| compound | space group | system | theory | remark | result |
|---|---|---|---|---|---|
| MgV4GaC2 | P-6m2 | neutral C vacancy, 32-atom cell, from the pure elements | LDA | doubtful: it includes the strain energy of another functional's geometry | defect formation enthalpy ΔH_f 3.36 eV |
| Cs4O5At | I4 | - | LDA | - | mean density of states in a window of roughly ±0.4 eV centred on E_F 0.293 states/eV per atom |
| Li3NbO4 | I4/mmm | (100) surface, 6.1 Å film | PBEsol | - | ionization potential (IP) 6.08 eV |
| orthorhombic NbRh | Pmma, no. 51 | (110) surface, 7.8-Å-thick slab | PET-MAD-S 1.6 (machine-learned potential) | - | surface formation energy 2.72 J m-2 |